Simulation summary

Cd4Mg2S3SeTe2 (P1, #1) / DFT-PBEsol (remark: doubtful) / hole effective mass m_h* harmonically averaged over directions 0.308 m0
Be3Se5TeZn3 (Cm, #8) / DFT-PBEsol (remark: doubtful: it relaxed to a cell whose proportions differ from the given one's by over 8%) / hole effective mass m_h* harmonically averaged over directions 0.309 m0 / arithmetic mean of the Voigt and Reuss shear moduli 35.32 GPa / Young's modulus (Voigt–Reuss–Hill average) 90.09 GPa / highest zone-center phonon frequency of the computed cell 497.8 1/cm / alloy formation enthalpy from the R3m parent compounds BeZnTe2 and BeZnSe2 28.95 meV/atom / ν_H 0.275
CaCu2Se2 (P-3m1) / DFT-r2SCAN / hole effective mass m_h* harmonically averaged over directions 0.331 m0
CaAl2Te4 (P4/nbm) / DFT-r2SCAN / hole effective mass m_h* harmonically averaged over directions 0.512 m0